Simulation summary

formula, functional, calculated band-gap energy [eV]
alpha-tetraphosphorus pentasulfide, r2SCAN+rVV10, 2.50